Simulation summary

Task: estimate the r²SCAN result for Cs<sub>3</sub>Mg<sub>2</sub>H<sub>7</sub> (I4/mmm, no. 139).
Answer: formation energy -0.31 eV/atom